Calculated properties

Formula & Symmetry & Case & Functional & Extinction ratio of the wire grid at 355 nm [dB] & Wire-grid transmittance T at λ = 355 nm [%] \\
\hline
SrTcO3 & Pnma & gap: HSE06, wavelength: 355, period: 100, width: 30, height: 150 & Meep, on r²SCAN with the gap of HSE06 & 31.8 & 63 \\